{"compound": "InCu4Sn", "space_group": "F-43m", "method": "r2SCAN", "λ": 0.305, "electron MFP at 300 K [nm]": 15.50}
{"compound": "CaZrZnGa", "space_group": "F-43m", "method": "PBEsol", "remark": "doubtful: two programs disagree under PBEsol", "λ": 0.758}
{"compound": "TaMoAs2", "space_group": "Imm2", "system": "-2% biaxial strain in the (100) plane", "method": "r2SCAN", "λ": 0.317, "electron MFP at 300 K [nm]": 7.937}
{"compound": "Zr3Ga", "space_group": "Pmmn", "method": "r2SCAN", "λ": 0.904, "electron MFP at 300 K [nm]": 1.698}